formula	space group	functional	remark	enthalpy of mixing ΔH_mix from the I-42d end members KGaTe2 and KInTe2 [meV/atom]
GaInK2Te4	I-4	DFT-PBEsol	doubtful: the cell and its end members may not have kept one structure	1.193